Computed values

bare NiSi(010), in the setting Pnma, whose b is the shortest axis, recoil ejection of Si from the surface, kick along the outward normal to the Si atom, which has 4 Si-Ni and 1 Si-Si bonds to the surface and lies 0.01 Å below the highest atom, 1.13 nm² cell at 0 K, one trajectory after a recoil of 7.208 eV / r2SCAN molecular dynamics / height of the Si atom above its initial position at 77.07 fs 3.51 Å / height of the Si atom above its initial position at 102.76 fs 4.04 Å / height of the Si atom above its initial position at 135.76 fs 4.53 Å